First-principles data

A neutral Sc-on-Ni antisite (4-fold site) in ScNi₆P₄ in No. 187 (33-atom supercell, elemental reference states) was studied in LDA (remark: doubtful: it includes the strain energy of another functional's geometry), where its formation enthalpy equals 0.43 eV.
A neutral Sn-on-Mg antisite (next to 3 Mg, 1 Sn and 12 Zn) in Mg₃Zn₈Sn in No. 156 (36-atom supercell, elemental reference states) was studied in PET-MAD-S 1.6 (machine-learned potential), where its formation enthalpy equals 0.95 eV.
Within optB88-vdW, a neutral H interstitial in Ba₃Se₂Po in No. 164 (24-atom supercell, elemental reference states) (remark: doubtful: it includes the strain energy of another functional's geometry) is found to have a formation enthalpy of 1.51 eV.
A neutral Sc vacancy defect in ScCu₅ in No. 216 (48-atom cell, Cu-rich growth conditions) was studied in r²SCAN (remark: doubtful), where its formation enthalpy equals 2.40 eV.
Within r2SCAN+D4, a neutral Li interstitial in Li2MgCdBi2 in P-4m2 (24-atom cell, from the pure elements) (remark: doubtful) is found to have a formation enthalpy of 0.19 eV.
Within HSE06+D3(BJ), a neutral Nb vacancy defect (site 1 of 2) in SnZrNb₂S₈ in No. 156 (48-atom supercell, elemental reference states) (remark: doubtful: it includes the strain energy of another functional's geometry) is found to have a formation enthalpy of 4.72 eV.
A neutral Zn vacancy defect (site 3 of 4) in Mg₃IrZn₈ in No. 8 (36-atom supercell, elemental reference states) was studied in r2SCAN+SOC (remark: doubtful: it includes the strain energy of another functional's geometry), where its formation enthalpy equals 0.19 eV.
A neutral Sb-on-In antisite in InSbTe₂ in No. 123 (32-atom supercell, elemental reference states) was studied in GGA-PBEsol (remark: doubtful), where its formation enthalpy equals 0.71 eV.
A neutral Ga-on-Hf antisite in Hf₃Zr₇Ga₃Sb₃ in No. 189 (32-atom supercell, elemental reference states) was studied in HSE06 (remark: doubtful: it includes the strain energy of another functional's geometry), where its formation enthalpy equals 1.79 eV.
A neutral H interstitial in HfTaSnSe₆ in No. 8 (27-atom supercell, elemental reference states) was studied in HSE06+D3(BJ) (remark: doubtful: it includes the strain energy of another functional's geometry), where its formation enthalpy equals 0.29 eV.
A neutral Zr vacancy in ZrCrGe in P31m (27-atom cell, from the pure elements) was studied in r²SCAN, where its formation enthalpy equals 3.70 eV.
Within GGA-PBEsol, a neutral Ga-on-Zr antisite (site 2 of 2) in ZrCuGa in No. 187 (36-atom supercell, elemental reference states) is found to have a formation enthalpy of 1.96 eV.